Computed values

crystal; symmetry; case; functional; remark; result
TiNi7; Fm-3m; titanium-site hafnium (Hf_Ti), 1 of 4 replaced; DFT (r2SCAN); -; "density of states within about 0.4 eV of the Fermi level 0.945 states/eV per atom; spin polarisation near the Fermi level -64.69 %; net spin moment of the cell 12.26 μB; largest spin moment on one atom 0.983 μB"
YB6 (yttrium hexaboride); Pm-3m; yttrium-site niobium (Nb_Y), 1 of 8 replaced; hybrid DFT (HSE06); -; density of states within about 0.4 eV of the Fermi level 0.115 states/eV per atom
Pt2Bi3Te; P-3; Se substituting for Te, 1 in 6; DFT (r2SCAN); -; density of states within about 0.4 eV of the Fermi level 0.427 states/eV per atom
PbTe3; P4/nmm; -; hybrid DFT (HSE06); -; density of states within about 0.4 eV of the Fermi level 0.416 states/eV per atom
MgCu2Zn10; P-1; neutral Cu vacancy, 26-atom cell; HISS; -; density of states within about 0.4 eV of the Fermi level 0.250 states/eV per atom
Zr3In; P6_3/mmc; indium-site cadmium (Cd_In) (site 2 of 2), 1 of 8 replaced; DFT-PBEsol; -; density of states within about 0.4 eV of the Fermi level 0.947 states/eV per atom
Sc4PtCu2Al; R-3m; Ni substituting for Cu, 1 in 8; optB86b-vdW; -; density of states within about 0.4 eV of the Fermi level 0.689 states/eV per atom
Zr2InGa2; P4/mbm; neutral Zr interstitial, 30-atom cell; DFT-PBEsol; -; density of states within about 0.4 eV of the Fermi level 0.526 states/eV per atom
Sr5Ga2Al3Sn; P-6m2; Si substituting for Ga, 1 in 6; DFT (r2SCAN); -; density of states within about 0.4 eV of the Fermi level 0.301 states/eV per atom
CuAl7; P4/mmm; Mn substituting for Cu, 1 in 8; DFT (r2SCAN); -; "density of states within about 0.4 eV of the Fermi level 0.355 states/eV per atom; spin polarisation near the Fermi level -2.07 %; largest spin moment on one atom 3.309 μB"
TiMo3Ga2C2; P3m1; molybdenum-site manganese (Mn_Mo) (site 2 of 3), 1 of 12 replaced; HISS; -; "density of states within about 0.4 eV of the Fermi level 0.285 states/eV per atom; spin polarisation near the Fermi level -11.00 %; net spin moment of the cell 3.505 μB; largest spin moment on one atom 3.833 μB"
TiMnGaC; P-6m2; neutral C vacancy, 32-atom cell; HSE12; -; "density of states within about 0.4 eV of the Fermi level 0.300 states/eV per atom; spin polarisation near the Fermi level 12.85 %; net spin moment of the cell 27.12 μB; largest spin moment on one atom 3.571 μB"
Ag2In; P-6m2; neutral missing silver atom (V_Ag) (site 3 of 4), simulation box of 48 atoms; r2SCAN+D3(BJ)-ATM+SOC; doubtful; density of states within about 0.4 eV of the Fermi level 0.245 states/eV per atom
Hf3Ta4C7; C2/m; neutral antisite tantalum on the hafnium sublattice (Ta_Hf) (site 2 of 2), simulation box of 42 atoms; DFT (r2SCAN); -; density of states within about 0.4 eV of the Fermi level 0.242 states/eV per atom
Cu5AgSn2Sb2; Pm; -; hybrid DFT (HSE06); -; "density of states within about 0.4 eV of the Fermi level 0.315 states/eV per atom; energy of mixing from Ag3SnSb and Cu3SnSb in the P21/m structure 17.68 meV/atom"
BaTaSe3; P6_3/mmc; -; DFT (LDA); -; density of states within about 0.4 eV of the Fermi level 0.392 states/eV per atom
Sr3Mn2FeO9; P3m1; -; DFT-PBEsol; -; "density of states within about 0.4 eV of the Fermi level 0.271 states/eV per atom; spin polarisation near the Fermi level 32.24 %; largest spin moment on one atom 2.740 μB"
Ga3Al5N7As; Cm; neutral missing gallium atom (V_Ga) (site 1 of 3), simulation box of 32 atoms; DFT (LDA); -; density of states within about 0.4 eV of the Fermi level 0.058 states/eV per atom
Hf8C3N2; C2/m; carbon-site boron (B_C) (site 2 of 2), 1 of 6 replaced; rev-vdW-DF2; -; density of states within about 0.4 eV of the Fermi level 0.389 states/eV per atom
Co3Si; P6_3/mmc; silicon-site beryllium (Be_Si), 1 of 6 replaced; DFT (r2SCAN); doubtful: the cells may be in different spin or electronic states, so their differences needn't come from the stated change; "density of states within about 0.4 eV of the Fermi level 0.906 states/eV per atom; net spin moment of the cell 24.32 μB"
V2Al3; Cmcm; -; TM; -; density of states within about 0.4 eV of the Fermi level 0.835 states/eV per atom
In2BiSe; C2/m; -; HSE12s+SOC; -; density of states within about 0.4 eV of the Fermi level 0.330 states/eV per atom
In2S (indium(I) sulfide); R-3m; indium-site thallium (Tl_In) (3-fold site), 1 of 16 replaced; DFT (r2SCAN); -; density of states within about 0.4 eV of the Fermi level 0.311 states/eV per atom
HfN (hafnium nitride); P6_3/mmc; nitrogen-site carbon (C_N), 1 of 16 replaced; rev-vdW-DF2; -; density of states within about 0.4 eV of the Fermi level 0.177 states/eV per atom
Ba4SrSn3O12; Im-3m; neutral native barium interstitial (Ba_i), simulation box of 40 atoms; HSE12s; -; density of states within about 0.4 eV of the Fermi level 0.506 states/eV per atom
MgTiCu4In2; P4/mmm; -; hybrid DFT (HSE06); -; density of states within about 0.4 eV of the Fermi level 0.277 states/eV per atom
TaRuCoPt; Pmmm; cobalt-site zinc (Zn_Co), 1 of 8 replaced; AM05; -; density of states within about 0.4 eV of the Fermi level 0.741 states/eV per atom
Ca5InSi2; Fmmm; neutral interstitial nitrogen (N_i), simulation box of 32 atoms; WC; -; density of states within about 0.4 eV of the Fermi level 0.558 states/eV per atom
Y2NiGe6; Pm; yttrium-site hafnium (Hf_Y) (10-fold site), 1 of 8 replaced; DFT (LDA); -; density of states within about 0.4 eV of the Fermi level 0.273 states/eV per atom
A15 Ta3Au; -; gold-site chromium (Cr_Au), 1 of 8 replaced; DFT-PBEsol; -; density of states within about 0.4 eV of the Fermi level 1.002 states/eV per atom
Sn3Te4; R-3m; tin-site bismuth (Bi_Sn) (site 2 of 2), 1 of 12 replaced; DFT (r2SCAN); -; density of states within about 0.4 eV of the Fermi level 0.459 states/eV per atom
Sr2Pd3AuGa4; P-4m2; -; TM; -; density of states within about 0.4 eV of the Fermi level 0.512 states/eV per atom